Computed values

compound; symmetry; system; functional; remark; result
Ga5NAs4; Imm2; -; PBEsol; -; "electronic DOS in a window of about ±0.2 eV centered on the Fermi energy 0.026 states/eV per atom; Hill shear modulus 46.30 GPa; Young's modulus (Voigt–Reuss–Hill average) 116.1 GPa; νH 0.254; empirical-model Hv 6.991 GPa; longitudinal sound velocity vl (polycrystalline) 5.045 km s⁻¹"
ZrVS2Se2; P2/m; isolated sheet, 1-layer; rev-vdW-DF2; -; "electronic DOS in a window of about ±0.2 eV centered on the Fermi energy 0.537 states/eV per atom; spin polarisation in the vicinity of the Fermi level 75.28 %; maximum site-projected spin moment 1.067 Bohr magnetons"
(001) VSn surface; I4/mmm; 7.4 Å thick film; r²SCAN; -; "average nearest-neighbour interatomic distance 2.696 Å; film thickness measured between the outermost atomic centers 4.637 Å; shortest interatomic contact 2.541 Å"
Ba2Sr3Ga5Sn; P-6m2; neutral Ba interstitial, simulation box of 33 atoms; PBEsol; -; largest displacement of a host atom 2.143 Å
Hf2TaSi2; P4/mbm; (100) surface, 13.6 Å film; r2SCAN+rVV10; -; electronic DOS in a window of about ±0.2 eV centered on the Fermi energy 0.625 states/eV per atom
V2CrRh5; Amm2; -; r2SCAN+rVV10; not the ground state; calculated E_gap 0.0 eV
(100) Cd2Zn3SSe4 surface; C2; 18.2 Å thick film; r²SCAN; -; VBM depth below vacuum 5.7 eV
LN-type ZnTiO3; -; Re substituting for Ti, 1 out of 8; PBEsol; -; energy of substitution 6.0 eV